Calculated properties

| compound | symmetry | functional | result |
|---|---|---|---|
| K₃NbO₄ | Imm2 | DFT-PBEsol | energy of formation -2.1 eV per atom |
| ZrPtGe | F-43m | DFT-HSE06 | calculated band gap 1.6 eV |